DFT results

Calculations on a neutral O vacancy (4-fold site) in YAlO3 (space group Pnma) (40-atom cell, from the pure elements) with MACE-MPA-0 (machine-learned potential) yield a ΔEf of 6.96 eV.
With PBEsol, we obtain for a neutral aluminum-site vacancy in ordered Ga1.5Al0.5O3 (space group R3, No. 146) (40-atom cell, μi = μi(pure element)) a ΔEf of 12.34 eV.
With PBE+D3(BJ), we obtain for a neutral hafnium-site vacancy in Hf2ZrSe6 (space group C2/m, No. 12) (27-atom cell, μi = μi(pure element)) (remark: doubtful: the cell, or its vacuum, may be too small for this result) a ΔEf of 6.57 eV.
With MACE-MPA-0 (machine-learned potential), we obtain for a neutral antimony-on-tantalum antisite in ordered Ta0.25Nb0.75Sb (space group Pmm2, No. 25) (32-atom cell, μi = μi(pure element)) a ΔEf of 1.58 eV.
With WC, we obtain for a neutral titanium-site vacancy (site 4 of 4) in Ti6CN5 (space group Cmmm, No. 65) (24-atom cell, μi = μi(pure element)) (remark: doubtful: it includes the strain energy of another functional's geometry) a ΔEf of 5.18 eV.
With PBE, we obtain for a neutral Zn-on-Cd antisite in CdZn3S3Se (space group Cm) (under +1.6% of biaxial strain in the (001) plane (on the ordered crystal's own axes), 32-atom cell, from the pure elements) a ΔEf of -0.21 eV.
Calculations on a neutral oxygen-site vacancy (next to 2 Hf and 2 Ti) in ordered Hf0.5Ti0.5O2 (space group Pc, No. 7) (24-atom cell, μi = μi(pure element)) with PBEsol (remark: doubtful: a label or description may not fit the structure that was computed) yield a ΔEf of 5.65 eV.
Calculations on a neutral O interstitial in RuO2 (space group P42/mnm) (24-atom cell, O-rich) with PBE (remark: doubtful: it includes the strain energy of another functional's geometry) yield a ΔEf of 3.53 eV.